Simulation summary

m-hafnium oxide, Sr-for-Hf substitution, total magnetization (μB): 1 for q = +1, 0 for q = 0, metastable minimum for q = 0
functional: DD-r2SCAN
remark: such values missed their lab check
vertical emission energy for radiative electron capture at charge state +1: 3.96 eV

*SiF4 → *SiF3 + *F on Mo(321) predosed with silicon to 16.2 atoms nm⁻², in-plane cell area 1.11 nm²
functional: harmonic transition-state theory on rev-vdW-DF2
remark: this method missed its lab check on clean surfaces' barriers
log10(kf/s⁻¹) at 200 °C: 0.0
log10(kf/s⁻¹) at 300 °C: 2.0
log10(kf/s⁻¹) at 400 °C: 3.5
log10 of the reactive sticking coefficient at 300 °C: -10.9

α-cristobalite SiO2(101) with 4.9 single silanols per nm², etch step (*O)3Si(CH3) + O(g) → (*O)3Si(CH2•) + OH(g) (O• taking H), 1.63 nm² cell
functional: r2SCAN+rVV10
r(O-H) at the TS, bond formed: 1.49 Å
interatomic C-H distance in the activated complex (bond cleaved by the reaction): 1.16 Å
minimum possible magnitude of the TS imaginary frequency: 81 cm^-1

wurtzite-structure ZnO with 16.7% of its cation sites occupied by Mg, (0001) film, biaxial strain ε = +2%, one quasi-random cation arrangement in a Zn40Mg8O48 cell
functional: HSE06 on r2SCAN+rVV10 geometries
remark: this method missed its lab check
calculated electronic band gap (counting any defect levels): 2.96 eV

bare Ru(0001), (cyclopentadienyl)tris(dimethylamido)hafnium adsorbed on a full inhibitor layer of acetylacetone (enol) (bound by Hacac → C5H7O2* + ½ H2; 2.5 per nm²), less one molecule per cell,, 1.57 nm² cell
functional: rev-vdW-DF2//r2SCAN+rVV10
remark: not checked against measurements
non-dissociative adsorption energy (negative if bound): -0.94 eV

rutile-structured TiO2 with 2 yttrium substituted for titanium and 1 missing oxygen atom per 8 formula units, film orientation: (101), in-plane lattice: clamped to SnO2, space group: P1, configuration: lowest in energy found
functional: PBEsol
remark: not checked against measurements
strain energy with respect to the stress-free structure: 4.1 meV per formula unit
average in-plane stress (tensile positive): 2.0 GPa
εin-plane imposed through the basal lattice constant (tensile strain positive): 0.45 %
in-plane strain imposed via lattice parameter c (positive = tensile): 2.93 %

R-type InSe bilayer shifted halfway from AbbA BccB to AbbA CaaC stacking, compressed along the stacking direction at 4 GPa, stacking written bottom first, anions in caps
functional: r2SCAN+rVV10
remark: not checked against measurements
energy (enthalpy) relative to AbbA BccB stacking: 63.75 meV per unit cell
vdW gap d_vdW (atomic plane to atomic plane): 2.778 Å

Al_5 cluster on the clean InP(110) surface, most stable three-dimensional or standing geometry
functional: r2SCAN+rVV10
remark: may include a change of the surface itself
smallest Al-Al separation within the cluster: 2.54 Å
shortest interatomic distance to P in the surface: 2.37 Å
net Bader charge of the cluster: 4.20 e
net spin magnetisation of the cluster by Hirshfeld partitioning: 0.4 Bohr magnetons
adhesion energy relative to the free cluster frozen in its supported geometry (positive = bound): 7.09 eV

O-vacancy defect near the interface between Al2O3 and Al0.25Ga0.75N(0001), 0.8 Å into the amorphous Al2O3 from interface 1, the Ga face, (0001), of Al0.25Ga0.75N against Al2O3, total charge 0, reaction: the O vacancy + H2 → 2 H on its cations
functional: r2SCAN+rVV10 + transition-state theory with a kT/h prefactor
remark: one path at one site in one model; an end point may not be fully relaxed; more than one step, with one saddle converged; not checked against measurements
log10 of the ZPE-corrected forward rate constant in s⁻¹ at 125 °C: 7.0
log10 of the ZPE-corrected forward rate constant in s⁻¹ at 400 °C: 9.7

gas-phase dissociative electron attachment e⁻ + RuMeCl → RuCl⁻ + CH3
functional: r2SCAN-D4//ωB97X-D3(BJ)
remark: not checked against measurements; a ground state's spin is unsure
thermodynamic energy threshold E_thr at 0 K: 0.78 eV

Sr single atom on defective free-standing 1H-WS2 monolayer with one missing W atom, adsorbed state, 80-atom supercell of the sheet
functional: r2SCAN+rVV10
HOMO energy relative to the vacuum level on the atom's side: -4.26 eV
LUMO energy relative to the vacuum level on the atom's side: -3.88 eV

a free-standing (101) film of 6 cation layers cut from rutile (P42/mnm) GeO2, 2×1 cell, with 2 HCl taken up on each face per 46 Å² cell
functional: r2SCAN+rVV10
remark: the same calculation in HSE06 missed its lab check; sensitive to the arrangement of H; the k-mesh can miss a band edge
ionisation energy I from bulk Ev (mean of top and bottom faces): 8.04 eV

bare Cu(111), reaction RuO4 → RuO3* + O* at a full inhibitor layer of CF3COOH (bound by CF3COOH → C2O2F3* + ½ H2; 6.1 per nm²), less one molecule per cell,, 1.48 nm² cell, gas at 10 Pa
functional: transition-state theory on optB88-vdW//r2SCAN+rVV10
remark: not checked against measurements; the inhibitors move aside, over an unknown barrier; the product can fall back, so it assumes a further step that takes 1 s; with estimated vibrations
base-10 logarithm of the per-site net rate in s⁻¹ at 150 °C, assuming no competing reactions: -7.5
base-10 logarithm of the per-site net rate in s⁻¹ at 250 °C, assuming no competing reactions: -5.9
base-10 logarithm of the per-site net rate in s⁻¹ at 350 °C, assuming no competing reactions: -4.8

a-Al2O3 slab with 7.2 surface OH per nm², Mo(CO)6 adsorbed on a full inhibitor layer of (dimethylamino)trimethylsilane (bound by SiMe3(NMe2) + H* → SiC3H9* + C2H7N; 2.7 per nm²), less one molecule per cell,, A = 1.11 nm² per cell
functional: rev-vdW-DF2//r2SCAN+rVV10
remark: not checked against measurements; one patch of a glass that a learned potential made; the slab has a lower form
non-dissociative adsorption energy (negative if bound): -0.50 eV

surface reaction Al(CH3)Cl_ads → AlCl_ads + CH3_ads on Al3Ta(110), Al termination
functional: rev-vdW-DF2
remark: this method puts whole depositions too far uphill
reaction energy with each species adsorbed separately: 0.69 eV

nickel (Ni) (Fm-3m, #225), Co substitutional
functional: RPBE
remark: this method missed its lab check
isotropic elastic dipole (positive for lattice expansion): 0.0 eV

rock-salt magnesium oxide, N–vacancy defect pair (N_O–V_O), charge -1, atom: Mg with 1 N at 2.05 Å and 4 O at 2.11 to 2.16 Å, 2.1 Å from the defect
functional: PBEsol ΔSCF on r2SCAN geometries
remark: such values missed their lab check, which had only other elements; the frozen core may make Mg's shifts 10 to 20% too large
Mg 2p BE shift vs. pristine crystal: -1.22 eV

monoclinic gallium oxide, Ge-for-Ga substitution, charge +1, on the Ga site with 4 O at 1.84 to 1.87 Å, atom: O with 1 Ge at 1.77 Å and 2 Ga at 1.88 to 2.02 Å, 1.8 Å from the defect
functional: HSE06 ΔSCF on r2SCAN geometries
remark: such values missed their lab check
O 1s XPS chemical shift vs. the equivalent site in the defect-free crystal: 1.10 eV
ΔEB(O 1s) relative to the perfect-crystal O site average: 1.23 eV

interstitial H in amorphous InGaZnO4 of low density (5.24 g/cm³), 168-atom sample no. 8
functional: r2SCAN + transition-state theory
remark: a learned potential made the glass; the activation energy is too high, to judge by measurements
log₁₀ Dq (cm² s⁻¹), q = +1, at 100 °C: -22.1
log₁₀ Dq (cm² s⁻¹), q = +1, at 200 °C: -17.8
log₁₀ Dq (cm² s⁻¹), q = +1, at 300 °C: -15.0
log₁₀ Dq (cm² s⁻¹), q = +1, at 400 °C: -13.1

gaseous RuCl2(OH), name: dichloro(hydroxo)ruthenium
functional: B2GP-PLYP-D3(BJ)//ωB97X-D3(BJ)
remark: not checked against measurements; an electronic state is unsure
vertical photodetachment energy of the anion: 3.66 eV

bare Pt(111), one impact of a neutral 6.8 eV Xe atom, incident at 45° from the normal, on a line that passes 1.61 Å from Pt at the top and 1.20 Å from Pt at the top, slab at 0 K, at the moment of the greatest force on the projectile
functional: r²SCAN
remark: not checked against measurements; one trajectory, not a mean
potential energy relative to the slab at rest and the projectile at infinity: 1.67 eV

single adatom of Nb on a one-layer-thick MoS2 sheet, before reaction with the surface
functional: PBEsol
remark: the same calculation in r2SCAN+rVV10 missed its lab check; the program warned about an electronic state
binding energy relative to the free atom (positive = bound): 3.19 eV

the reactant complex of the gas-phase protolysis MoH2Cp2 + HI → MoHCp2I + H2, singlet
functional: PBE0-D3(BJ)//ωB97X-D3(BJ)
remark: not checked against measurements
298 K enthalpy referenced to the isolated reactants: -38.2 kJ/mol

free-standing rutile (P42/mnm) TiO2(110) slab with 4 cation layers, (2×1) surface cell of 38 Å², 1 H2O adsorbed per side
functional: r2SCAN on r2SCAN+rVV10 geometries
remark: not checked against measurements; sensitive to the arrangement of H
absolute vacuum-level difference between the two surfaces: 0.01 eV